Calculated properties

We ran LAK on r²SCAN geometries on an In atom (bonded to 6 O at 2.06 to 2.42 Å) in amorphous 4:1:1 indium-gallium-zinc oxide (undefected host, quenched structure no. 3) (remark: such values missed their lab check, which had only other elements; a learned potential made the glass) and found that its nuclear quadrupole interaction constant C_Q(¹¹⁵In) is 315 MHz.